[r2SCAN] KNa2Au3SbP (R3m), +1.6% equibiaxial strain in (0001), other strain components zero: lowest q = 0 optical phonon frequency ν_opt (minus sign if imaginary) = 31.21 cm^-1
[HSE06] CdZn2In2O6 (R3m), under 2.5 GPa pressure: lowest q = 0 optical phonon frequency ν_opt (minus sign if imaginary) = 44.41 cm^-1
[r2SCAN] Hf2ZnN (P63/mmc), under 4.5 GPa pressure: lowest q = 0 optical phonon frequency ν_opt (minus sign if imaginary) = 49.93 cm^-1
[PBEsol] Ba2AlNbO6 (Fm-3m): lowest q = 0 optical phonon frequency ν_opt (minus sign if imaginary) = 134.2 cm^-1, ε∞ (isotropic average) = 4.947, average lattice thermal conductivity at 300 K = 8.656 W/mK, mean κ_lat of the monoisotopic crystal at T = 300 K = 8.687 W/mK, static refractive index n(0) averaged over directions = 2.224, birefringence Δn (ne − no) = 0.000
[PBEsol] Y3Sc2In2N7 (I4/mmm): lowest q = 0 optical phonon frequency ν_opt (minus sign if imaginary) = 20.62 cm^-1
[HSE06] ScZrSi4 (F-43m): lowest q = 0 optical phonon frequency ν_opt (minus sign if imaginary) = 116.7 cm^-1
[PBEsol] ordered AlAs0.25Sb0.75 (Amm2), under 1 GPa pressure: lowest q = 0 optical phonon frequency ν_opt (minus sign if imaginary) = 43.19 cm^-1, average lattice thermal conductivity at 300 K = 27.67 W/mK, mean κ_lat of the monoisotopic crystal at T = 300 K = 28.11 W/mK
[PBEsol] Pd3Cu (Pmm2): lowest q = 0 optical phonon frequency ν_opt (minus sign if imaginary) = 81.82 cm^-1, λ = 0.344, mean free path of electrons at 300 K = 5.844 nm